- hexagonal Ac2Rh2I [P-6m2]: r2SCAN+rVV10 nearest neighbours (Rh–Rh) 2.53 Å, nearest neighbours (Ac–Rh) 3.18 Å, nearest neighbours (Ac–I) 3.67 Å
- Y2Sc2Si2C [I4/mmm]: DFT (r2SCAN) elastic constant (C11) 220 GPa, elastic constant (C12) 36.4 GPa, elastic constant (C13) 35.1 GPa, elastic constant (C33) 188 GPa, elastic constant (C44) 54.9 GPa, elastic constant (C66) 77.4 GPa
- LaAu3Al [P63/mmc]: DFT (r2SCAN) electrons per atom (filled shells, La 5d) 2.1, band centre from the Fermi level (filled shells, La 5d) -3.03 eV, electrons per atom (filled shells, La 4f) 0.2, band centre from the Fermi level (filled shells, La 4f) -2.73 eV, electrons per atom (filled shells, Au 5d) 9.6, band centre from the Fermi level (filled shells, Au 5d) -5.06 eV
- rhombohedral iridium(III) sulfate [R-3]: DFT (r2SCAN) field gradient Vzz (S) 1.58 ×10²¹ V/m², field gradient's asymmetry (S) 0.18, quadrupole coupling size (S) 2.66 MHz, highest NQR line (S) 1.33 MHz
- orthorhombic GaPoI [Pnnm]: r2SCAN+rVV10 mean Bader basin volume (Ga) 19.4 Å³, mean Bader basin volume (Po) 40.9 Å³, mean Bader basin volume (I) 46.8 Å³
- tetragonal SrCrHO2 [P4/mmm]: DFT (r2SCAN) mean Bader basin volume (Sr) 15.2 Å³, mean Bader basin volume (Cr) 8.3 Å³, mean Bader basin volume (O) 12.3 Å³, mean Bader basin volume (H) 6.8 Å³
- triclinic FeAuBrCl3 [P1]: r2SCAN+U+rVV10 shifted to the HSE06 gap refractive index at 589 nm (at 49° from b) 2.08, refractive index at 589 nm (at 39° from a) 2.30, refractive index at 589 nm (at 54° from c) 2.42
- cubic PtGaSn [F-43m]: DFT (r2SCAN) plasma frequency 7.17 eV, rms Fermi velocity 11.5 ×10⁵ m/s, resistivity times mean free path 11.5 ×10⁻¹⁶ Ω m²